DFT results

Task: estimate the r²SCAN result for LaBiO3 (R3c).
Answer: dh 21.7 pC/N, algebraically smallest principal piezoelectric strain constant under a polar-axis field -4.5 pC/N, maximum shear piezoelectric coefficient 157.1 pC/N and max. thickness-shear k² 53.8 %

Q: What does r²SCAN give for InAl2N3 (Cmc21)?
A: The dh is 0.7 pC/N, the algebraically smallest principal piezoelectric strain constant under a polar-axis field is -2.7 pC/N, the maximum shear piezoelectric coefficient is 7.6 pC/N and the max. thickness-shear k² is 6.7 %.

Q: What does r2SCAN+rVV10 give for Na2ZnGeO4 (Pc)?
A: The dh is 5.6 pC/N, the maximum shear piezoelectric coefficient is 30.6 pC/N and the max. thickness-shear k² is 26.6 %.

Q: What does r2SCAN+rVV10 give for ZnTe (F-43m)?
A: The dh is 0.0 pC/N, the maximum shear piezoelectric coefficient is 1.6 pC/N and the max. thickness-shear k² is 0.1 %.

Q: What does r²SCAN give for wurtzite-stannite Cu2CdGeS4?
A: The dh is 0.6 pC/N, the algebraically smallest principal piezoelectric strain constant under a polar-axis field is -2.3 pC/N, the maximum shear piezoelectric coefficient is 5.5 pC/N and the max. thickness-shear k² is 1.2 %.

Q: What does r2SCAN+rVV10 give for Na3ErI6 (C2)?
A: The dh is 0.0 pC/N, the algebraically smallest principal piezoelectric strain constant under a polar-axis field is -1.95 pC/N, the maximum shear piezoelectric coefficient is 5.2 pC/N and the max. thickness-shear k² is 0.3 %.

Q: What does r²SCAN give for ordered In0.5Ga1.5O3 (Cm)?
A: The dh is 19.4 pC/N, the maximum shear piezoelectric coefficient is 41.6 pC/N and the max. thickness-shear k² is 29.9 %.

Task: estimate the r2SCAN+rVV10 result for BaZnF4 (Cmc21).
Answer: dh 8.3 pC/N, algebraically smallest principal piezoelectric strain constant under a polar-axis field -5.6 pC/N, maximum shear piezoelectric coefficient 17.3 pC/N and max. thickness-shear k² 4.9 %

Q: What does r2SCAN+rVV10 give for Ca3CdTe4 (P-43m)?
A: The dh is 0.0 pC/N, the maximum shear piezoelectric coefficient is 32.32 pC/N and the max. thickness-shear k² is 9.8 %.

Q: What does r²SCAN give for Be3Si9B36C (R3m)?
A: The dh is 0.9 pC/N, the algebraically smallest principal piezoelectric strain constant under a polar-axis field is 0.3 pC/N, the maximum shear piezoelectric coefficient is 1.5 pC/N and the max. thickness-shear k² is 0.2 %.

Task: estimate the r²SCAN result for Na2CdGeO4 (I-4).
Answer: dh 0.0 pC/N, maximum shear piezoelectric coefficient 35.5 pC/N and max. thickness-shear k² 19.6 %

Q: What does r²SCAN give for CaNd2ZrN4 (Fmm2)?
A: The dh is 8.7 pC/N, the algebraically smallest principal piezoelectric strain constant under a polar-axis field is -10.8 pC/N, the maximum shear piezoelectric coefficient is 60.8 pC/N and the max. thickness-shear k² is 34.4 %.

Task: estimate the r²SCAN result for ZnInAlSe4 (I-4).
Answer: dh 0.0 pC/N, maximum shear piezoelectric coefficient 7.3 pC/N and max. thickness-shear k² 1.2 %

Q: What does r²SCAN give for MgZrO3 (R3c)?
A: The dh is 3.6 pC/N, the algebraically smallest principal piezoelectric strain constant under a polar-axis field is 1.1 pC/N, the maximum shear piezoelectric coefficient is 9.3 pC/N and the max. thickness-shear k² is 3.3 %.

Q: What does r²SCAN give for SbP3O9 (Cc)?
A: The dh is 14.27 pC/N and the maximum shear piezoelectric coefficient is 17.8 pC/N.